DFT results

monoclinic ZnGaInO4 in P2/m, indium–oxygen divacancy, cation-ordered, In site with 6 O neighbours (mean 2.19 Å) and O site with 3 In + 1 Zn neighbours (mean 2.12 Å), moment 1 μB in charge state +2 and 2 μB in charge state +1, metastable configuration at charge +2 | HISS (remark: may be a broken-symmetry spin state; one charge is never the lowest (negative U); other motions may carry the capture; from an extrapolated curve; such barriers missed their lab check, and real ones can be far lower) | activation barrier for capture of an electron at charge +2, Marcus model 1.06 eV
α-quartz SiO2 in P3221, gold interstitial, total magnetic moment 1 μB for q = +2 and 0 μB for q = +1 | DD-r2SCAN | configuration-coordinate difference ΔQ between the q = +2 and q = +1 equilibrium geometries 3.23 amu^½ Å | maximum ionic displacement between the +2 and +1 charge states 0.30 angstrom
clean Mo(110) surface, band of the umbrella of CH3 bonded to C (one mode per cell) at the reacting site after the step EtSH → SEt* + H* (EtSH dissociates at a bond to H), slab model with a cell area of 1.1 nm² | r2SCAN+rVV10 (remark: such values missed their lab check in r2SCAN+rVV10; the product may have lower forms) | harmonic vibrational wavenumber ν̃ 1390 cm⁻¹
alpha-Al2O3, selenium atom occupying an oxygen lattice site, total magnetic moment 1 μB for q = +5 and 0 μB for q = +4 | HISS (remark: it has rearranged away from the named sites; an unsure charge correction; this method missed its lab check) | charge-state transition level (5+/4+) referenced to the VBM 1.61 eV | charge-state transition level (5+/4+) under the CBM 7.83 eV
clean Ru(0001) surface, band of the C-C stretch of CH3 bonded to C (mixed with the skeletal bend at Ru bonded to C and 9 Ru; one mode per cell) at the reacting site before the step Et* + H* → C2H6 (earlier: C2H6 dissociates at a bond to H), slab model with a cell area of 1.0 nm² | r2SCAN+rVV10 (remark: not checked against measurements) | integrated IR absorption intensity per cell, polarised along the surface normal 0.5 km/mol
4H-SiC in P63mc, complex formed by a nitrogen atom occupying a carbon lattice site and a missing carbon atom, 4H polytype, charge 0, spin 1/2, on the hexagonal site of C and the quasi-cubic site of C, about Cs symmetry, nucleus: Si with 2 C at 2.01 Å and 3 Si at 2.37 to 2.63 Å, 2.63 Å from the atom with the most spin | DD-PBE0 on HSE06 geometries (remark: the isotropic part lacks core polarization) | ²⁹Si isotropic hf coupling (Axx + Ayy + Azz)/3 71.3 MHz | axial spin-dipolar term b of the ²⁹Si A-tensor (A∥ = a_iso + 2b) -8.05 MHz
pseudomorphic Ru on fcc Co(110) | r2SCAN+rVV10 | in-plane misfit strain with respect to fcc (110) of the same atomic volume (positive in tension) -7.1 %
Si, substitutional gold, q = +1, S = 1, approx. Cs point group | DD-PBE0 on HSE06 geometries (remark: the ground state is unsure) | net spin magnetization summed over all Au sites 0.31 electrons | net spin magnetization summed over all Si sites 1.69 electrons